Si (silicon), Te–B defect pair (Te_Si–B_Si), total magnetization (μB): 0 for q = +1, 1 for q = 0 | hybrid DFT (HSE06) (remark: depends on the cell's size; such barriers missed their lab check, and real ones can be far lower) | classical electron-capture energy barrier from the crossing of the configuration-coordinate curves, initial charge +1 0.10 eV | nonradiative electron capture barrier in the Marcus approximation, charge state +1 before capture 0.06 eV
a-InZnO (In:Zn = 1:1), O atom (bonded to 3 In and 1 Zn; 3.99 Å from the defect) at interstitial H (charge +1; as a hydroxyl; nearest metals In at 2.6 Å, Zn at 2.6 Å, In at 2.6 Å, In at 2.7 Å and In at 3.2 Å) | DFT (r2SCAN) (remark: such values missed their lab check; a learned potential made the glass) | ¹⁷O QCC (C_Q) 2.31 MHz | asymmetry parameter of the nuclear quadrupole interaction 0.57
amorphous SiO2 of ordinary density, built by bond switching, reaction Si-O + HCl → Si-Cl + H-O of one molecule with one Si-O bond, at one 1.62 Å bond picked as typical, with the attacked Si bonded to 4 O, and the leaving O to 2 Si at an angle of 156° to the bond | transition-state theory on r2SCAN+rVV10 (remark: not checked against measurements; the glass is a bond-switching model; the attacked bond doesn't fully break; no tunnelling or back reaction) | log₁₀(k0/s⁻¹) at 25 °C, with the zero-point term absorbed into the prefactor k0 10.6 | log10 of the first-order rate constant in s⁻¹ at 400 °C for a molecule adjacent to the bond -4.7 | log10 of the number of reactions per bond per second at 400 °C when equilibrated with the gas at 1 bar -8.3 | log₁₀(k0/s⁻¹) at 400 °C, with the zero-point term absorbed into the prefactor k0 11.2 | log10 of the first-order rate constant in s⁻¹ at 900 °C for a molecule adjacent to the bond 2.3 | log10 of the number of reactions per bond per second at 900 °C when equilibrated with the gas at 1 bar -2.3
H_i near the SiO2/4H-SiC(0001) and (000-1) interfaces (structure model 3), SiO2/4H-SiC(0001) Si-face interface 1, 1.2 Å into the amorphous SiO2, neighbours 1 C at q = +1 and 1 Si at q = -1 | TASK (remark: one site in one model; the same calculation in HSE06 missed its lab check) | defect level (+1/0) above EV of 4H-SiC 1.47 eV | defect level (0/-1) above EV of 4H-SiC 2.08 eV
gaseous MnCp(CO)(OH2)⁺, sextet, cation of: aqua(carbonyl)(cyclopentadienyl)manganese | ωB97X-D3(BJ) | zero-point energy 3.126 eV
free-standing wurtzite (P6_3mc) AlN(10-10) slab with 6 cation layers, 3×2 cell, bare, 1 In_Al per 92 Å² cell, dopants in the second cation layer | one-shot HSE06 on r2SCAN+rVV10 orbitals and geometries (remark: the same calculation in r2SCAN+rVV10 missed its lab check) | In segregation energy relative to the film centre, negative when favourable -0.121 eV per In
short-circuited TiN(111)/Hf0.5Zr0.5O2(001)/TiN(111) capacitor with a polar Pca2_1 film and Ti-terminated electrodes, 8 cation planes thick, ordered alloy, rock-salt TiN strained to fit the film, single domain, polarization counted from cubic fluorite, with Ge in place of all the outermost cations at its top interface, polarized toward the top interface | LDA on r2SCAN+rVV10 geometries (remark: not checked against measurements; an interface reacted) | normal component of the electric field within the film (negative if directed against the polarisation) 4.0 MV/cm
Ge (germanium), N–Ga defect pair (N_Ge–Ga_Ge), at the measured lattice, charge -1, spin 1/2, about C3v symmetry, nucleus: Ge with 4 Ge at 2.45 to 2.48 Å, 4.21 Å from the atom with the most spin, mean of 6 alike | DD-PBE0 on HSE06 geometries (remark: the cell is far too small for this state; sensitive to the k-mesh) | spin density integrated over the atom's Voronoi cell 0.015 electrons
NbAl3 (niobium trialuminide) (#139), Y diffusion via vacancies, on the Al sublattice, in a pair with one Al vacancy | optB86b-vdW on r2SCAN geometries (remark: not checked against measurements) | solute–vacancy binding energy (positive = attractive) 0.31 eV
anatase titanium dioxide, Zn atom occupying a Ti lattice site, total magnetization (μB): 1 for q = -1, 0 for q = -2 | DFT (r2SCAN) (remark: one charge is never the lowest (negative U)) | ΔQ (-1/-2) 2.33 amu^½ Å | largest single-atom relaxation between charge states -1 and -2 0.18 Å
Au(001)/P4mm-BaTiO3(001)/Au(001) junction in short circuit, BaO-terminated, 17 cation planes, fcc-Au electrodes strained to the film, abrupt single domain | self-consistent HSE06 on r2SCAN+rVV10 geometries (remark: the same calculation in HSE06 missed its lab check; a hybrid is unreliable in the metal) | Φn (P pointing away from the interface) 1.97 eV | Φn (P pointing toward the interface) 1.30 eV | p-type SBH (polarization away from the interface) 1.35 eV | hole injection barrier at the electrode to which the polarization points 2.02 eV
solid Sr(C14H23)2(thf) (C14H23 has SMILES CC(C)c1cc(C(C)C)c(C(C)C)[cH-]1), molecular crystal, space group C2/c, 2 formula units per primitive cell | r2SCAN+rVV10//rev-vdW-DF2 (remark: the same calculation in rev-vdW-DF2 missed its lab check on differences between like compounds) | Δ_subH at 298 K 182.4 kJ/mol
WC (tungsten carbide) (#187), Ir diffusion via vacancies, on the C sublattice, in a pair with one C vacancy | PBEsol on r2SCAN geometries (remark: not checked against measurements; activation energies built on it missed their lab check) | migration barrier within the (001) plane 3.91 eV | upper bound on the migration barrier for three-dimensional diffusion 5.10 eV | energy of the highest solute–vacancy exchange transition state above the lowest-energy solute–vacancy pair 3.91 eV
oxidative addition reaction Ir(CH2CHCH2)(CO)3 + HI → IrH(CH2CHCH2)I(CO)3 in the gas phase | ωB97M-V//ωB97X-D3(BJ) (remark: this method missed its lab check on activation energies; part of the path wasn't followed, so the barrier may be higher) | enthalpy barrier at 298 K with respect to the free reactants on the singlet potential energy surface 46.2 kJ/mol
gas-phase abstraction Cu(P(CH3)3)Cp + H → Cu(P(CH2)(CH3)2)Cp + H2 | PBE0-D3(BJ)//ωB97X-D3(BJ) (remark: the same calculation in ωB97M-V missed its lab check on activation energies) | enthalpic barrier at 298 K from infinitely separated reactants along the doublet reaction path 20.5 kJ/mol
amorphous Ga-Zn oxide (Ga:Zn = 1:5), Zn atom (bonded to 4 O; 3.99 Å from the defect) at an O vacancy (charge +2; the missing O was bonded to 1 Ga and 3 Zn; nearest metals Zn at 2.3 Å, Zn at 2.4 Å, Zn at 2.5 Å, Ga at 3.1 Å and Zn at 3.4 Å) | HSE06 on r2SCAN geometries (remark: such values missed their lab check; a learned potential made the glass; includes a lasting rearrangement of the glass) | C_Q(⁶⁷Zn) -16.1 MHz